Calculated properties

The reaction O-Hf(NEtMe)3* + N2H4 → O-Hf(NEtMe)2(NHNH2)* + HNEtMe (co-reactant's ligand exchange; following O-H* + Hf(NEtMe)4 → O-Hf(NEtMe)3* + HNEtMe; the grafted Hf is bonded to one O and one OH of the surface) on hydroxylated α-cristobalite SiO₂(101) with 4.9 single silanols per nm² (periodic surface cell, 1.63 nm²) was studied in rev-vdW-DF2//r2SCAN+rVV10 (remark: not checked against measurements), where its adsorption energy prior to reaction, negative for binding equals -1.03 eV and its overall reaction energy at the best site found, separated reactants to separated products equals -0.28 eV. Within HSE06-D3(BJ)//r2SCAN+rVV10, the reaction Si3H8(g) → Si3H7* + H* (dissociative adsorption) at two neighbouring rebonded atoms at a step's foot (bare Si and bare Si) on otherwise H-covered Si(001)-2×1 with rebonded SB steps (4.73 nm² cell) (remark: not checked against measurements) is found to have an adsorption energy prior to reaction, negative for binding of -0.91 eV and a reaction energy relative to the separated reactants of -3.01 eV.